## Hf single atom on defective free-standing 1H-MoS$_{2}$ monolayer with a four-atom vacancy (1 Mo + 3 neighbouring S) cut from the upper side
rev-vdW-DF2 on r2SCAN+rVV10 geometries results
remark: the same calculation in r2SCAN+rVV10 missed its lab check
E$_{b}$ at the lowest-energy site, relative to the free atom (positive = bound): 8.42 eV
energy change from an adatom on the pristine sheet to the most stable site: -5.80 eV

## H_i near the interfaces of HfO$_{2}$ with a SiO$_{2}$ interlayer on Si(001), 0.2 Å into the amorphous SiO2 from interface 1, the upper (001) face of Si against SiO2, bonded to 2 Si at charge +1, bonded to 1 Si at charge -1, Fermi level at the VBM of Si, against H2 molecules
DFT (r2SCAN) results
remark: one site in one model; not checked against measurements
E^f (q = 0): 1.10 eV
E^f (q = -1): 1.53 eV

## gas-phase reaction MoOF4 + cyclo[NHSiH2NHSiH2] → Mo(cyclo[NSiH2NHSiH2])(OH)F4, second reactant: a molecular model of a silazane ring of two Si; surface modeled: silicon nitride
ωB97X-V results
H···N distance for the cleaved bond in the product: 3.25 Å
Mayer bond order between the formerly bonded H and N atoms in the product: 0.00
distance between the newly bonded Mo and N atoms in the product: 1.85 Å
product Mayer bond order for the newly created Mo–N bond: 1.30
distance between the newly bonded H and O atoms in the product: 0.97 Å
product Mayer bond order for the newly created H–O bond: 0.93

## B at the Σ9 (221)[1$\bar{1}$0] symmetric tilt grain boundary in fcc Ir, interstitial solute, N/A = 4.51 nm⁻²
PBEsol + Landauer transport results
remark: the same calculation in r2SCAN missed its lab check on pure metals' clean boundaries; may not be converged
added area-specific resistance vs. the undoped boundary: 0.036 fΩ m²
resistance-area product: 0.646 fΩ m²
mean electron reflectance: 56.1 %
Landauer–Büttiker conductance per unit area: 0.8675 ×10¹⁵ S/m²